First-principles data

monoclinic Sr₂Pd₆Ge (C2/m, monoclinic) by revTPSS → crystallographic density Dx 8.77 g cm⁻³, density of states at the Fermi energy 0.27 per eV per atom
MnP-type IrSi (Pnma) by LDA → crystallographic density Dx 13.27 g cm⁻³, formation energy ΔEcp relative to the most competing phases -36 meV per atom, density of states at the Fermi energy 0.37 per eV per atom [experiment: density 13.065 g/cm³ (X-ray)]